crystal; space group; system; method; ΔE_sub [eV]
β-Li3TaO4; C2/c; S substituting for O (site 4 of 4), 1 in 16; MACE-MPA-0 (machine-learned potential); 4.20